Calculations on CoNi2In3 in No. 123 with WC yield a N(E) within ~0.2 eV of E_F of 0.600 states/eV per atom, a spin polarization near the Fermi level of -12.98 % and a highest spin moment of any atom of 0.680 Bohr magnetons. Calculations on V3CrAl2C2 in No. 156 with DFT (LDA) yield a N(E) within ~0.2 eV of E_F of 0.606 states/eV per atom. With DFT-r2SCAN, we obtain for SrHg2InBi in No. 12 (+2% (010) biaxial strain) a N(E) within ~0.2 eV of E_F of 0.256 states/eV per atom and a mean in-plane stress σ_∥ (positive = tensile) of 0.767 GPa. Calculations on hexagonal zirconium(II) oxide with TPSS yield a N(E) within ~0.2 eV of E_F of 0.044 states/eV per atom. With DFT-PBEsol, we obtain for Y4Ni4Ga in No. 12 a N(E) within ~0.2 eV of E_F of 0.805 states/eV per atom, a G_VRH of 25.45 GPa, a Hill-averaged Young's modulus of 69.97 GPa, a Poisson's ratio (Voigt–Reuss–Hill average) of 0.375, an aggregate compressional wave velocity V_P of 4.407 km s⁻¹ and a S-wave velocity of the polycrystalline material of 1.972 km s⁻¹. With DFT-r2SCAN, we obtain for V2MoO6 in No. 162 (+3.6% biaxial (0001) strain at constant perpendicular cell length) a N(E) within ~0.2 eV of E_F of 0.318 states/eV per atom, a spin polarization near the Fermi level of 100 %, a highest spin moment of any atom of 1.513 Bohr magnetons, an elastic strain energy of 43.55 meV/atom and a mean in-plane stress σ_∥ (positive = tensile) of 18.35 GPa. With WC, we obtain for CoGa2Al6 in P-62m a N(E) within ~0.2 eV of E_F of 0.300 states/eV per atom. With DFT-r2SCAN, we obtain for NiAs-type titanium(II) telluride (at 3 gigapascals) a N(E) within ~0.2 eV of E_F of 0.671 states/eV per atom and a Fermi-surface average of v_F of 2.156 10⁵ m/s. With DFT-PBEsol, we obtain for PbZnBiH in No. 156 a N(E) within ~0.2 eV of E_F of 0.111 states/eV per atom. Calculations on CrRhAu in No. 129 with rMS-RPBEl (remark: not the ground state; doubtful) yield a N(E) within ~0.2 eV of E_F of 0.969 states/eV per atom. With LDA (VWN), we obtain for VZrS2Se2 in P-3m1 (at 1 GPa) (remark: doubtful: the average over energy may be far from the value at the Fermi level itself, and can even change the other way) a N(E) within ~0.2 eV of E_F of 0.402 states/eV per atom and a spin polarization near the Fermi level of 23.31 %. Calculations on Mo3Cr2C2N3 in No. 107 with DFT-r2SCAN (remark: doubtful) yield a N(E) within ~0.2 eV of E_F of 0.410 states/eV per atom, a spin polarization near the Fermi level of -0.51 % and a highest spin moment of any atom of 2.763 Bohr magnetons. Calculations on Pt2ZnGe2 in No. 164 (at 6 gigapascals) with mTASK yield a N(E) within ~0.2 eV of E_F of 0.346 states/eV per atom. Calculations on Sr2CuPBi in No. 11 with DFT-PBEsol yield a N(E) within ~0.2 eV of E_F of 0.592 states/eV per atom, a G_VRH of 14.61 GPa, a Hill-averaged Young's modulus of 38.70 GPa, a Poisson's ratio (Voigt–Reuss–Hill average) of 0.325, an aggregate compressional wave velocity V_P of 3.189 km s⁻¹ and a S-wave velocity of the polycrystalline material of 1.625 km s⁻¹. With DFT-HSE06, we obtain for Ru2FeAl in Fm-3m (+0.8% biaxial strain in the (110) plane) (remark: not the ground state) a N(E) within ~0.2 eV of E_F of 0.557 states/eV per atom, a spin polarization near the Fermi level of 68.31 % and a highest spin moment of any atom of 3.411 Bohr magnetons. Calculations on Ce3Co2Zn2 in C2/m (at 3 GPa) with DFT-r2SCAN yield a N(E) within ~0.2 eV of E_F of 1.484 states/eV per atom. With DFT-r2SCAN, we obtain for Hf4Ru5Zn in No. 123 (at 15 gigapascals) a N(E) within ~0.2 eV of E_F of 0.305 states/eV per atom. With r2SCAN+rVV10, we obtain for Ti2NbSiGe5 in No. 5 a N(E) within ~0.2 eV of E_F of 0.311 states/eV per atom. With DFT-r2SCAN, we obtain for beta-tungsten monoboride (-1.6% strain applied along the [010] axis) a N(E) within ~0.2 eV of E_F of 0.361 states/eV per atom, a Fermi-surface average of v_F of 7.007 10⁵ m/s, an elastic strain energy of 3.467 meV/atom and a longitudinal stress in uniaxial tension (+) or compression (−) of -7.212 GPa. Calculations on TiSi (titanium monosilicide) in No. 198 with DFT (LDA) yield a N(E) within ~0.2 eV of E_F of 0.924 states/eV per atom. Calculations on Zr4RuAu in No. 123 with mBEEF yield a N(E) within ~0.2 eV of E_F of 0.569 states/eV per atom. With WC, we obtain for B1 indium monoarsenide a N(E) within ~0.2 eV of E_F of 0.581 states/eV per atom and a Fermi-surface average of v_F of 8.498 10⁵ m/s. Calculations on NbWPtCu in No. 25 with HSEsol yield a N(E) within ~0.2 eV of E_F of 0.520 states/eV per atom and a Fermi-surface average of v_F of 5.015 10⁵ m/s. Calculations on Nb3CuFe2 in No. 123 with DFT-r2SCAN yield a N(E) within ~0.2 eV of E_F of 0.824 states/eV per atom, a spin polarization near the Fermi level of 34.23 % and a highest spin moment of any atom of 1.930 Bohr magnetons.